First-principles data

Task: estimate the DFT-r2SCAN result for Sc5MnCu4 (P4/mmm).
Answer: states at the Fermi level 0.62 per eV per atom

Q: What does DFT-r2SCAN give for Ba₃Pt₂Au (Cmmm, no. 65)?
A: The states at the Fermi level is 0.34 per eV per atom.

Q: What does DFT-r2SCAN give for Mn4Ni5Si3 (Amm2)?
A: The states at the Fermi level is 0.48 per eV per atom.

Task: estimate the DFT-r2SCAN result for YNiSi (Pnma, no. 62).
Answer: states at the Fermi level 0.55 per eV per atom